Within RPBE on rescaled rev-vdW-DF2 geometries, inward diffusion of O at the Rh(110) surface (1.6 O atoms/nm², from its most stable site on the surface to that up to 2.15 Å deep) is found to have an overall energy barrier without zero-point correction of 3.75 eV.
Within ωB97M-V//ωB97X-D3(BJ), the product complex of the gas-phase oxygen transfer Rh(acac) + N2O → RhO(acac) + N2 (triplet; acac: acetylacetonate) (remark: not checked against measurements; a ground state's spin is unsure) is found to have an enthalpy at 298 K with respect to the infinitely separated reactants of -265.0 kJ/mol.
The reaction HfH2* + F* + SiH4(g) → HfH3* + SiH3F(g) at a top Hf atom (originally bonded to 6 F) on HfF₄(100) (1.52 nm² surface cell) was studied in HSE06-D3(BJ)//r²SCAN+rVV10 (remark: not checked against measurements), where its reaction energy of the ligand's uptake equals 0.97 eV.
The reaction MoO2Cl* → MoO2* + Cl* (further dissociation; following MoO2Cl2 → MoO2Cl* + Cl*; the grafted Mo is bonded to three Ru of the surface) on clean Ru(0001) (1.01 nm² surface cell) was studied in r²SCAN+rVV10, where its d(Mo–Cl) at the TS (bond cleaved) equals 3.14 angstrom and its lower bound on ν_imag at the transition state equals 96 1/cm.
Within rev-vdW-DF2, BC on the silicon-terminated IrSi(011) surface, Miller index referred to axes b < a < c (remark: the surface itself rearranges) is found to have a shortest B–Ir bond length between adsorbate and surface of 2.00 angstrom, a shortest B–Si bond length between adsorbate and surface of 2.41 angstrom, a shortest C–Si bond length between adsorbate and surface of 1.81 angstrom, a shortest C–Ir bond length between adsorbate and surface of 2.12 angstrom and a B–C bond length in the adsorbate of 1.47 angstrom.
Within CCSD(T) with measured sublimation enthalpies, the reaction MoO2Br2(g) + 3/2 HCHO(g) → Mo(s) + 3/2 CO2(g) + 2 HBr(g) + 1/2 H2O(g) is found to have a ΔH_rxn(298 K) of -1.08 eV.
Within r²SCAN on r²SCAN+rVV10 geometries, an O atom (bonded to H and C, and to Al of the surface; donating an H bond to O) of intact adsorbed hexafluoroacetylacetone (enol) on clean NiAl(110) slab (adsorbed at a surface density of 1.08 × 10¹⁴ per cm²) is found to have a ground-state Bader charge of O of -1.31 e, a net Bader charge of the core-ionized oxygen atom, core-hole charge included of -0.86 e and a number of electrons gained by the adsorbate on core-hole formation from Bader analysis, which overestimates the charge transfer of 0.58.
An O atom (bonded to 2 In and 2 Zn; 3.02 Å from the defect) at an O vacancy holding one H (charge +1; as H on metal; the missing O was bonded to 2 In and 2 Zn; nearest metals In at 1.9 Å, Zn at 1.9 Å, In at 2.4 Å, Zn at 2.4 Å and Zn at 3.7 Å) in amorphous In-Ga-Zn oxide (In:Ga:Zn = 2:1:3) was studied in r2SCAN (remark: not checked against measurements; a learned potential made the glass; without the cell's charged background, about 0.2 eV higher per unit of positive charge; with the core hole its sign may differ), where its initial-state ΔBE(O 1s) vs. the O mean in the defect-free film equals -0.30 eV and its initial-state ΔBE(O 1s) vs. the same atom without the defect equals -0.19 eV.
Mo(CH₃NCH₂) adsorbate on Mo₅Si₃(110), Si-terminated was studied in rev-vdW-DF2 (remark: this method missed its lab check), where its ΔE_form (ref. Mo(s), CH₄(g), NH₃(g), H₂(g)) equals 2.41 eV.
a single Ir adatom on Ti(0001) was studied in PBEsol (remark: the same calculation in r2SCAN+rVV10 missed its lab check on barriers; the program warned about an electronic state), where its lowest hopping diffusion barrier equals 0.330 eV.
the electron-induced fragmentation of a free Ir(C₂H₄) molecule into a singly charged iridium cation, neutral C₂H₄ and 2 outgoing electrons was studied in B2GP-PLYP-D3(BJ)//ωB97X-D3(BJ) (remark: not checked against measurements; a ground state's spin is unsure), where its thermodynamic threshold (T = 0 K) equals 10.97 eV.
Within LAK on r²SCAN geometries, 4H-SiC (space group P6₃mc) with 1.56% of the Si atoms replaced by Ga (7.6×10²⁰ cm⁻³) (charge-neutral periodic doping, hexagonal site bonded to 4 carbon atoms, cell fixed to the undoped r2SCAN lattice, dopant site symmetry 3m, no spin-orbit interaction) (remark: not checked against measurements; another form is close in energy, and other methods may prefer it) is found to have a ΔE on doping of the lowest split VBM level of -0.306 eV, a lowest-sublevel spectral weight of the split valence band edge E_v of 15 %, an E_v(doped) − E_v(undoped) for the second-lowest sublevel of the split edge of 0.106 eV and a spectral weight of the second-lowest sublevel of the split valence band edge of 83 %.
Within ωB97M-V//ωB97X-D3(BJ), the TaCl₂I + Cl⁺ + 2e⁻ channel in the electron ionization of gas-phase TaCl₃I (remark: not checked against measurements; a ground state's spin is unsure) is found to have a thermodynamic threshold (T = 0 K) of 17.41 eV.
Within LDA, a perovskite cell of 4 SrTiO₃ units with 1 of its strontium atoms replaced by magnesium (stress-free, space group Pm) (remark: not checked against measurements) is found to have a calculated band gap E_g of 2.32 eV.
An O atom (bonded to 1 In, 1 Ga and 1 Zn; 3.16 Å from the defect) at interstitial H (charge -1; as a hydroxyl; nearest metals In at 2.6 Å, In at 2.6 Å, In at 2.8 Å, Zn at 3.1 Å and In at 3.2 Å) in amorphous 2:2:1 indium-gallium-zinc oxide was studied in LAK on r²SCAN geometries (remark: such values missed their lab check; a learned potential made the glass; metals trap two of the electrons, and in HSE06 such forms are almost never as stable as charge +1; includes a lasting rearrangement of the glass), where its NQCC C_Q for ¹⁷O equals 4.11 MHz.
Within a collision-limit estimate on PBE0-D3(BJ), the gas-phase reaction SiMe3(iBu) → SiMe3 + iBu (remark: not checked against measurements) is found to have a log10(k∞,max/s⁻¹) at 200 °C of -18.9, a log10(k∞,max/s⁻¹) at 300 °C of -12.1 and a log10(k∞,max/s⁻¹) at 400 °C of -7.3.
Within PBEsol on r²SCAN geometries, Na on Ti's site in amorphous Ti42C17N41 (mean over sites) (remark: not checked against measurements; a learned potential made the glass) is found to have a formation energy of the substitutional atom, bulk Na and Ti references of 4.08 eV.
Within transition-state theory on rev-vdW-DF2//r²SCAN+rVV10, MoCl5 adsorbed on a full inhibitor layer of aniline (bound by aniline → C6H6N* + ½ H2; 2.0 per nm²) on clean W(110) (lateral cell area 1.48 nm², under 10 Pa of gas) (remark: not checked against measurements; with estimated vibrations) is found to have a log10(θ) at adsorption-desorption equilibrium for the intact molecule, 400 °C, reactions ignored of 0.0.
Within harmonic transition-state theory on rev-vdW-DF2, cleavage of acac* into CH₃C(O)CHC(CH₂)O* and H* on Ni/Si-terminated NiSi(111) (acac: acetylacetonate) (remark: this method missed its lab check on barriers) is found to have a log10 k_fwd (s⁻¹) at 200 °C of 5.7, a log10 k_fwd (s⁻¹) at 300 °C of 6.8, a log10 k_fwd (s⁻¹) at 400 °C of 7.7 and a log₁₀(k_−1/s⁻¹), reverse step, per site with θ = 1 for each reacting adsorbate, T = 300 °C of 4.6.
gaseous WOI was studied in PBE0-D3(BJ), where its energy of the broken-symmetry doublet relative to the quartet equals 56.3 kJ/mol.
Within HISS, the Si vacancy in 4H-silicon carbide (quasi-cubic (k) Si site, total magnetic moment 3 μB for q = -1 and 2 μB for q = -2, metastable configuration for q = -1) (remark: the carrier changes its orbital on the way; from an extrapolated curve; such barriers missed their lab check, and real ones can be far lower) is found to have a ΔE_b for electron capture, q = -1 (classical, from potential energy curves along the configuration coordinate) of 0.13 eV.
Within rev-vdW-DF2, an adlayer of atomic H on Pt(111) (1.29 nm² cell) is found to have a Φ at 0.8 adsorbates per nm² of 5.93 eV, an average QTAIM (Bader) charge per adsorbate at 0.8 nm⁻² of -0.05 e, a Φ at 2.3 adsorbates per nm² of 5.89 eV, an average QTAIM (Bader) charge per adsorbate at 2.3 nm⁻² of -0.05 e, a Φ at 4.7 adsorbates per nm² of 5.81 eV and an average QTAIM (Bader) charge per adsorbate at 4.7 nm⁻² of -0.04 e.
missing O atom near the interface of amorphous ZrO₂ with amorphous Al₂O₃ (distance to interface 2 = 2.0 Å, in a-Al₂O₃, nearest neighbors 3 × Al, 1 × Zr) was studied in HISS (remark: one site in one model; includes a wider rearrangement of the stack; not converged with the cell's size; a lower structure may be missing; the same calculation in HSE06 missed its lab check), where its E(+2/0) − E_V, with E_V of amorphous ZrO₂ equals 4.54 eV.
An O atom (neighbours Ga at 1.85 Å (which has 4 O), Ga at 1.87 Å (5 O), Ga at 1.90 Å (5 O)) in amorphous Ga2O3 (defect-free, quenched sample 4, 1 eV broadening, energy scale calibrated to ZnO's measured peak) was studied in r²SCAN with a full core hole (remark: not checked against measurements; a learned potential made the glass), where its X-ray absorption cross-section σ at O K-edge peak 1 of 2 equals 1.23 Mb and its absolute height of the 2nd of 2 peaks in the oxygen K-edge absorption spectrum equals 0.81 Mb.